First-principles data

According to HSE06+D3, MgSnS2 [P21/m] has a net magnetization of 0.00 μB per atom.